Computed values

r2SCAN+D3(BJ)-ATM run on Ca2GeP2 in Cmc2_1, neutral Li interstitial defect, 30-atom cell, from the pure elements finished: formation energy = 0.3 eV
vdW-DF3-opt1 run on PbSiGe6 in I-4 finished: mean density of states in a window of roughly ±0.4 eV centred on EF = 0.075 states/eV per atom
SG4 run on Cu3AgMo2Te8 in F222 (remark: doubtful: it includes the strain energy of another functional's geometry) finished: mixing enthalpy with respect to P-42m Cu2MoTe4 and P-42m Ag2MoTe4 = 0.974 meV per atom
DFT-r2SCAN run on Hf8InGa3C4 in Imm2 finished: mean density of states in a window of roughly ±0.4 eV centred on EF = 0.281 states/eV per atom, mixing enthalpy with respect to P63/mmc Hf2GaC and P63/mmc Hf2InC = 7.046 meV per atom
DFT-r2SCAN run on Ga4Al4As7Sb in Cm, neutral As-site vacancy (site 3 of 7), 32-atom cell finished: theoretical energy gap between occupied and unoccupied states = 0.000 eV
DFT-PBEsol run on (010) RbHg2InTe4 surface in I222, 4.4 Å film finished: E_vac − E_CBM = 3.2 eV
HISS+SOC run on (10-10) Pb6STe5 surface in P-3m1, 11.7 Å film finished: ionization potential = 5.0 eV
r2SCAN+rVV10 run on InSiTe3 in P-31m, substitutional Pt on the Te site, 1 in 18 finished: unit-cell edge length a = 7.009 Å, lattice parameter c = 7.213 Å, mean shortest interatomic distance from the doping site = 2.270 Å, lattice volume change on a per-atom basis = -2.250 %
DFT-r2SCAN run on Y8IrZn2 in P-1, neutral Zn-site vacancy, 33-atom cell finished: mean outward relaxation of the nearest neighbours around the defect = -0.066 Å, greatest distance moved by any host atom = 0.744 Å
PET-MAD-S 1.6 (machine-learned potential) run on Ca2Pt3PdGe4 in P-4m2, neutral Pd antisite on the Pt site (4-fold site), 30-atom cell, from the pure elements finished: formation energy = 0.3 eV
DFT-PBEsol run on K4Cu2SbBi in Amm2, substitutional Zn on the Cu site, 1 in 8 (remark: doubtful) finished: substitution energy E_sub = 0.1 eV
DFT-r2SCAN run on (100) Ba2In surface in Pnma, 7.8 Å film finished: specific surface energy = 0.5 J m-2
DFT-r2SCAN run on TiHf2NbC4 in R3m, neutral Ti-on-Nb antisite, 32-atom cell, from the pure elements finished: formation energy = -0.5 eV
DFT-HSE06 run on (100) α-WP2 surface, 11.1 Å film finished: mean density of states in a window of roughly ±0.2 eV centred on EF = 0.317 states/eV per atom
DFT-r2SCAN run on InGa3P2As2 in P-4m2 finished: unit-cell edge length a = 3.998 Å, lattice parameter c = 11.39 Å
SevenNet-l3i5 (machine-learned potential) run on CaAgF3 in R3c finished: G_Hill = 17.47 GPa, polycrystalline Young's modulus (Hill) = 47.54 GPa, elastic modulus C11 = 93.01 GPa, elastic modulus C12 = 57.00 GPa, elastic modulus C13 = 44.99 GPa, elastic modulus C33 = 57.61 GPa
DFT-r2SCAN run on CrFe2Ni9 in P4/mmm finished: mean density of states in a window of roughly ±0.4 eV centred on EF = 0.736 states/eV per atom, spin polarisation in the vicinity of the Fermi level = -4.45 %, largest atomic spin magnetic moment = 3.213 μB
DFT (LDA) run on Cu3NiTe4 in P-43m finished: mean density of states in a window of roughly ±0.4 eV centred on EF = 0.729 states/eV per atom
MGGAC run on NaAg3HfS4 in P-43m finished: theoretical largest energy gap near the Fermi level = 2.086 eV, theoretical energy gap between occupied and unoccupied states = 2.086 eV
DFT-HSE06 run on GaB3N3P in P3m1, (11-20) surface, 5.8 Å film finished: E_vac − E_CBM = 3.4 eV
DFT-r2SCAN run on Ba5Ag2Sn in Fmmm, neutral Sn-site vacancy, 32-atom cell, from the pure elements finished: formation energy = 2.4 eV
r2SCAN+D3(BJ)-ATM+SOC run on SrCu2Si2 in I4/mmm, substitutional Pt on the Cu site, 1 in 10 finished: substitution energy E_sub = -1.4 eV
DFT-HSE06 run on (100) CdSnO3 surface in Pnma, 8.4 Å film finished: E_vac − E_CBM = 4.9 eV
DFT-PBEsol run on (11-20) Ca2MgS3 surface in P-3m1, 9.7 Å film finished: theoretical minimum direct band gap = 2.034 eV
DFT-r2SCAN run on Hf2PdAg3 in P4mm, substitutional Cu on the Pd site, 1 in 4 finished: substitution energy E_sub = 1.3 eV
HSE12s run on Rb2MgFeH6 in P-3m1, (11-20) surface, 9.0 Å film finished: theoretical minimum direct band gap = 2.694 eV
GW (G₀W₀@r2SCAN) run on ScIn3Cr2O12 in Amm2 finished: strong-absorption onset (α = 10 μm⁻¹) = 4.312 eV, R(589 nm) = 14.47 %, refractive index at 589 nm = 2.228, imaginary part of the refractive index at 589 nm = 0.000, refractive index at 193 nm = 2.290, imaginary part of the refractive index at 193 nm = 1.216
DFT-r2SCAN run on (010) Pd2AsTe surface in P2_1/c, 16.1 Å film finished: average nearest-neighbour interatomic distance = 2.547 Å, slab thickness between the outermost nuclei = 15.51 Å, shortest interatomic contact = 2.413 Å
DFT-r2SCAN run on LaTlSeTe in R3m finished: formation enthalpy = -1.5 eV/atom
HISS run on ordered GaSe0.5S0.5 in P2/m, 2D sheet, 1 layer finished: electron band mass = 0.24 m₀
DFT-r2SCAN run on Cd4Hg3Te7 in C2, substitutional vanadium on the Cd site (site 3 of 4), 1 in 8 finished: substitution energy E_sub = 0.8 eV
DFT-HSE06 run on (10-10) La3Pd6Zn2Al surface in P-3m1, 9.8 Å film finished: workfunction = 3.4 eV